Simulation summary

r2SCAN with spin–orbit coupling predicts that electrons in antifluorite Li2Te (Fm-3m) has a thermoelectric power at 600 K and a carrier density of 1e+18 cm⁻³ of -550 uV/K, a thermoelectric power at 600 K and a carrier density of 1e+19 cm⁻³ of -353 uV/K, a thermoelectric power at 600 K and a carrier density of 1e+20 cm⁻³ of -168 uV/K and a thermoelectric power at 600 K and a carrier density of 1e+21 cm⁻³ of -48 uV/K. hybrid DFT (HSE06) gives n-type conduction in monoclinic Sm2SCl4 (C2/c) a thermoelectric power at 600 K and a carrier density of 1e+18 cm⁻³ of -748 uV/K, a thermoelectric power at 600 K and a carrier density of 1e+19 cm⁻³ of -550 uV/K, a thermoelectric power at 600 K and a carrier density of 1e+20 cm⁻³ of -352 uV/K and a thermoelectric power at 600 K and a carrier density of 1e+21 cm⁻³ of -161 uV/K. r2SCAN with spin–orbit coupling predicts that holes in Sb2S3 (C2/m) (remark: The undoped crystal's own electrons and holes change the coefficient by 10 μV/K or more up to 10¹⁸ per cm³ at 900 K, and the second set's often at heavier doping and lower temperature too. Those values hang on the gap, and on giving electrons and holes the same relaxation time. r2SCAN usually makes a gap too narrow. HSE06 gives these bands a gap of 1.55 eV) has a thermoelectric power at 600 K and a carrier density of 1e+18 cm⁻³ of 641 uV/K, a thermoelectric power at 600 K and a carrier density of 1e+19 cm⁻³ of 443 uV/K, a thermoelectric power at 600 K and a carrier density of 1e+20 cm⁻³ of 252 uV/K and a thermoelectric power at 600 K and a carrier density of 1e+21 cm⁻³ of 100 uV/K. HSE06 with spin–orbit coupling gives electrons in Cs2S2O8 (P21/c) (remark: The electrons are so heavy that they may hop rather than move in bands, which the calculation assumes) a thermoelectric power at 600 K and a carrier density of 1e+18 cm⁻³ of -782 uV/K, a thermoelectric power at 600 K and a carrier density of 1e+19 cm⁻³ of -583 uV/K, a thermoelectric power at 600 K and a carrier density of 1e+20 cm⁻³ of -384 uV/K and a thermoelectric power at 600 K and a carrier density of 1e+21 cm⁻³ of -177 uV/K. HSE06 with spin–orbit coupling predicts that n-type conduction in triclinic tin(II) sulfate (SnSO4) (P-1) has a thermoelectric power at 600 K and a carrier density of 1e+18 cm⁻³ of -618 uV/K, a thermoelectric power at 600 K and a carrier density of 1e+19 cm⁻³ of -421 uV/K, a thermoelectric power at 600 K and a carrier density of 1e+20 cm⁻³ of -232 uV/K and a thermoelectric power at 600 K and a carrier density of 1e+21 cm⁻³ of -98 uV/K. HSE06 with spin–orbit coupling gives n-type conduction in tetragonal Sr3CaSe4 (P4/mmm) a thermoelectric power at 600 K and a carrier density of 1e+18 cm⁻³ of -577 uV/K, a thermoelectric power at 600 K and a carrier density of 1e+19 cm⁻³ of -380 uV/K, a thermoelectric power at 600 K and a carrier density of 1e+20 cm⁻³ of -191 uV/K and a thermoelectric power at 600 K and a carrier density of 1e+21 cm⁻³ of -54 uV/K. HSE06 with spin–orbit coupling predicts that holes in Ag2Al2Se3S (C2) has a thermoelectric power at 600 K and a carrier density of 1e+18 cm⁻³ of 733 uV/K, a thermoelectric power at 600 K and a carrier density of 1e+19 cm⁻³ of 535 uV/K, a thermoelectric power at 600 K and a carrier density of 1e+20 cm⁻³ of 341 uV/K and a thermoelectric power at 600 K and a carrier density of 1e+21 cm⁻³ of 163 uV/K. r2SCAN with spin–orbit coupling gives mobile holes (h⁺) in orthorhombic Ba2YInSe5 (Cmc21) a thermoelectric power at 600 K and a carrier density of 1e+18 cm⁻³ of 608 uV/K, a thermoelectric power at 600 K and a carrier density of 1e+19 cm⁻³ of 411 uV/K, a thermoelectric power at 600 K and a carrier density of 1e+20 cm⁻³ of 226 uV/K and a thermoelectric power at 600 K and a carrier density of 1e+21 cm⁻³ of 81 uV/K.